First-principles data

[GAM] Ta2Hf in P-62m: volume = 19.8 Å³ per atom